DFT results

Compound; System; Method; Remark; Segregation energy from a substitutional site in bulk W (negative if bound) (most stable site) [eV]
Mo-doped Σ5 (310)[001] symmetric tilt grain boundary of bcc W; one solute per 0.79 nm² of boundary area; PBEsol; the same calculation in r2SCAN missed its lab check; -0.10